With r2SCAN+rVV10, we obtain for a-AsTe (atomic ratio As:Te = 13:87) (remark: a learned potential made the glass) a dens. of 5.670 g/cm³, an elastic modulus of 19.1 GPa, an average coordination number Z of 2.40, a bond length averaged over all bonds of 2.798 angstrom and a formation energy of 0.127 eV atom⁻¹.
With r2SCAN meta-GGA, we obtain for a-Si–P–Zr–O (17.5 at.% Si, 9.5 at.% P, 4.8 at.% Zr and 68.3 at.% O) (remark: a learned potential made the glass) a static relative permittivity εr of 5.52.
With r2SCAN meta-GGA, we obtain for a-Zn–Hf–In–Si–O (15.2 at.% Zn, 9.6 at.% Hf, 9.2 at.% In, 6 at.% Si and 60.1 at.% O) (remark: a learned potential made the glass) a static relative permittivity εr of 14.6.
Calculations on a-Hf–Ta–Si–O (19.9 at.% Hf, 7.1 at.% Ta, 5.1 at.% Si and 67.8 at.% O) with r2SCAN with HSE06's shift (remark: a learned potential made the glass) yield a calculated Tauc gap of 4.96 eV and a refractive index at 633 nm of 2.037.
With r2SCAN with HSE06's shift, we obtain for amorphous Zr89Ti11 oxide (remark: a learned potential made the glass) a calculated Tauc gap of 4.42 eV and a refractive index at 633 nm of 2.232.
With r2SCAN meta-GGA, we obtain for amorphous Si40Y32Al28 oxynitride with 13% N (remark: a learned potential made the glass) a static relative permittivity εr of 10.6.
Calculations on a-Al–Y–P–O (24.4 at.% Al, 11.2 at.% Y, 3.1 at.% P and 61.2 at.% O) with r2SCAN with HSE06's shift (remark: a learned potential made the glass) yield a calculated Tauc gap of 6.09 eV and a refractive index at 633 nm of 1.747.
With r2SCAN with HSE06's shift, we obtain for a-GeAsSbTe (atomic ratio Ge:As:Sb:Te = 18:27:5:50) (remark: a learned potential made the glass) a refractive index at 1550 nm of 4.380.
Calculations on amorphous In50Sn29Al21 oxide with r2SCAN+rVV10 (remark: a learned potential made the glass) yield a dens. of 6.229 g/cm³, an elastic modulus of 123 GPa, a mean cationic coordination number ⟨CN⟩ of 5.51, a bond length averaged over all bonds of 2.071 angstrom and a formation energy of -2.07 eV atom⁻¹.
With r2SCAN+rVV10, we obtain for amorphous Al45B39Si16 oxynitride with 46% N (remark: a learned potential made the glass) a dens. of 2.692 g/cm³, an elastic modulus of 141 GPa, a mean cationic coordination number ⟨CN⟩ of 3.76, a bond length averaged over all bonds of 1.693 angstrom and a formation energy of -2.02 eV atom⁻¹.
With r2SCAN+rVV10, we obtain for a-Si–La–Al–O–N (23 at.% Si, 12.8 at.% La, 1.9 at.% Al, 50.4 at.% O and 11.8 at.% N) (remark: a learned potential made the glass) a dens. of 4.188 g/cm³, an elastic modulus of 91.6 GPa, a mean cationic coordination number ⟨CN⟩ of 5.07, a bond length averaged over all bonds of 2.087 angstrom and a formation energy of -2.91 eV atom⁻¹.
With r2SCAN with HSE06's shift, we obtain for a-GeTeSe (atomic ratio Ge:Te:Se = 37:13:50) (remark: a learned potential made the glass) a refractive index at 1550 nm of 2.952.
With r2SCAN with HSE06's shift, we obtain for a-GeTeS (atomic ratio Ge:Te:S = 47:24:29) (remark: a learned potential made the glass; this method failed a lab check: Tauc gap, between like materials) a calculated Tauc gap of 0.618 eV.
With r2SCAN with HSE06's shift, we obtain for a-AsSbTeSe (atomic ratio As:Sb:Te:Se = 22:12:34:32) (remark: a learned potential made the glass) a refractive index at 1550 nm of 3.555.
Calculations on amorphous CoFeB alloy (atomic ratio Co:Fe:B = 47:33:20) with r2SCAN meta-GGA (remark: a learned potential made the glass) yield a dens. of 7.926 g/cm³, an average coordination number Z of 12.3, a bond length averaged over all bonds of 2.432 angstrom and a formation energy of 0.00474 eV atom⁻¹.
With r2SCAN+rVV10, we obtain for a-La–Mg–O–N (32.7 at.% La, 10.9 at.% Mg, 49 at.% O and 7.3 at.% N) (remark: a learned potential made the glass) a dens. of 5.737 g/cm³, an elastic modulus of 85.4 GPa, a mean cationic coordination number ⟨CN⟩ of 5.64, a bond length averaged over all bonds of 2.376 angstrom and a formation energy of -3.13 eV atom⁻¹.